When Lu on Hf's site next to Zr on Hf's site in monoclinic HfO2 [P21/c] is calculated with HSE06 (remark: shallow levels aren't counted), the highest stable charge is 1 e and the lowest stable charge is -1 e.

We ran HSE06 on interstitial H in monoclinic ZrO2 [P21/c] (remark: shallow levels aren't counted) and found that its highest stable charge is 1 e and its lowest stable charge is -1 e.

When Y_Al in sapphire (Al2O3) is calculated with HSE06 (remark: shallow levels aren't counted), the highest stable charge is 1 e and the lowest stable charge is 0 e.

When the F_O-N_O associate in wurtzite ZnO is calculated with HSE06 (remark: F_O–N_O(+5) has rearranged away from the named sites; F_O–N_O(+5) may not be converged; shallow levels aren't counted), the highest stable charge is 5 e.

When the Sc_Si-H_i associate in 4H-SiC is calculated with HSE06 (remark: shallow levels aren't counted), the highest stable charge is 0 e and the lowest stable charge is -2 e.

When the Zr_Y-V_Y associate in cubic Y2O3 [Ia-3, cubic] is calculated with HSE06 (remark: the host may rearrange around Zr_Y–v_Y(+2); shallow levels aren't counted), the highest stable charge is 2 e.

When the Mg_Ga-Zn_Ga associate in wurtzite GaN is calculated with HSE06 (remark: shallow levels aren't counted), the highest stable charge is 0 e and the lowest stable charge is -2 e.

We ran HSE06 on Cd on Ga's site next to a vacancy of Ga in zinc-blende GaP [F-43m] (remark: Cd_Ga–v_Ga(0) can rearrange into a lower defect; the host may rearrange around Cd_Ga–v_Ga(0); Cd_Ga–v_Ga can rearrange into a lower defect; shallow levels aren't counted) and found that its highest stable charge is 0 e.

We ran HSE06 on V_O in quartz (SiO2) [P3_221, trigonal] (remark: shallow levels aren't counted) and found that its highest stable charge is 2 e and its lowest stable charge is -1 e.

When the Nb_Mo-V_S associate in 2H-MoS2 [P6_3/mmc, hexagonal] is calculated with HSE06 (remark: shallow levels aren't counted), the highest stable charge is 0 e and the lowest stable charge is -2 e.

When the N_O-V_In associate in InGaZnO4 [P2/m, monoclinic] (compositionally ordered alloy) is calculated with HSE06 (remark: N_O–v_In(+4) may not be converged; shallow levels aren't counted), the highest stable charge is 4 e.

We ran HSE06 on the La_Hf-Ti_Hf associate in HfZrO4 [Pc, monoclinic] (compositionally ordered alloy) (remark: the host may rearrange around La_Hf–Ti_Hf(+2); shallow levels aren't counted) and found that its highest stable charge is 2 e.

When As on Te's site next to a vacancy of Cd in zinc-blende CdTe [F-43m] is calculated with HSE06 (remark: As_Te–v_Cd(+3) can rearrange into a lower defect; As_Te–v_Cd can rearrange into a lower defect; shallow levels aren't counted), the highest stable charge is 3 e.

We ran HSE06 on the P_C-H_i associate in diamond (C) (remark: P_C–H_i(+2) is lower with its parts further apart; shallow levels aren't counted) and found that its highest stable charge is 2 e.

We ran HSE06 on the Sn_Ga-V_Ga associate in zinc-blende GaAs (remark: Sn_Ga–v_Ga can rearrange into a lower defect; shallow levels aren't counted) and found that its highest stable charge is 0 e and its lowest stable charge is -2 e.

When N on O's site next to Si on Ga's site in beta-Ga2O3 [C2/m] is calculated with HSE06 (remark: the host may rearrange around N_O–Si_Ga(+6); N_O–Si_Ga(+6) may not be converged; shallow levels aren't counted), the highest stable charge is 6 e.

When F on O's site next to interstitial H in Si2N2O [Cmc21] is calculated with HSE06 (remark: shallow levels aren't counted), the highest stable charge is 2 e and the lowest stable charge is -2 e.

When the Ga_Si-H_i associate in zinc-blende SiGe (compositionally ordered alloy) is calculated with HSE06 (remark: shallow levels aren't counted), the highest stable charge is 0 e and the lowest stable charge is -2 e.

When the Si_Ge-H_i associate in hexagonal GeO2 is calculated with HSE06 (remark: shallow levels aren't counted), the highest stable charge is 1 e.

We ran HSE06 on the Mg_B-V_N associate in BN [F-43m, cubic] (remark: shallow levels aren't counted) and found that its highest stable charge is 2 e and its lowest stable charge is -2 e.

We ran HSE06 on the Zr_In-V_O associate in bixbyite In2O3 [Ia-3, cubic] (remark: shallow levels aren't counted) and found that its highest stable charge is 3 e and its lowest stable charge is 1 e.

We ran HSE06 on the Ag_Zn-Na_Zn associate in zinc-blende ZnS (remark: the host may rearrange around Ag_Zn–Na_Zn(+1); shallow levels aren't counted) and found that its highest stable charge is 1 e.